Task: estimate the r2SCAN result for alpha-tungstic oxide (P4/ncc, no. 130) (remark: doubtful).
Answer: calculated band gap 1.5 eV
Experiment gives WO3 (P21/c) a band gap of 2.75 eV (crystalline).

Task: estimate the PBE result for CoZn (P6/mmm, no. 191) (ferromagnetic order).
Answer: lattice constant a 4.889 Å, lattice constant c 4.226 Å, density 7.079 g/cm³ and mean distance to the nearest neighbour 2.477 Å

Q: What does vdW-DF give for VMoZn6 (P4/mmm) (+0.8% biaxial strain in the (100) plane)?
A: The volume is 15 Å³/atom.

Task: estimate the PBE result for KCo4Ge2 (I4/mcm, no. 140).
Answer: largest spin moment on one atom 1.340 μB

Q: What does MACE-MPA-0 (machine-learned potential) give for HfZr2NbN4 (R3m, no. 160)?
A: The lowest optical phonon at the zone centre (negative if imaginary) is 73.73 cm⁻¹.

Task: estimate the PBE result for WMo5N6 (C2/m, no. 12) (applied [100]–[001] shear of +3.38%).
Answer: density of states within about 0.4 eV of the Fermi level 0.485 states/eV per atom, energy relative to the unstrained cell 9.540 meV/atom and shear stress 8.958 GPa

Task: estimate the PBEsol result for a two-dimensional crystal of tin(IV) sulfide (SnS2) (uniaxial ε = +2% along the shortest lattice translation).
Answer: energy relative to the unstrained cell 2.940 meV/atom and uniaxial stress, positive in tension 1.309 N/m

Q: What does MACE-MPA-0+D3(BJ) (machine-learned potential) give for Cu2InGaO4 (P-3m1, no. 164) (uniaxial [0001] strain of +1.5%, laterally clamped)?
A: The energy relative to the unstrained cell is 3.084 meV/atom and the uniaxial stress, positive in tension is 5.127 GPa.